formula & system & method & remark & result \\
\hline
anatase (titanium(IV) oxide) & substitutional Mn on the Ti site, spin-3/2 center with net charge 0 and nearly D$_{2d}$ geometry & PBEsol on HSE06 geometries & - & spin population summed over all Mn atoms 2.65 electrons; spin population summed over all O atoms 0.24 electrons; spin population summed over all Ti atoms 0.12 electrons \\
monoclinic zirconium(IV) oxide & substitutional Mn on the Zr site, spin-1/2 center with charge +2 and roughly C1 symmetry & HSE06 & the ground state is unsure; may be spin-contaminated & spin population summed over all Mn atoms 3.01 electrons; spin population summed over all O atoms -2.10 electrons; spin population summed over all Zr atoms 0.08 electrons \\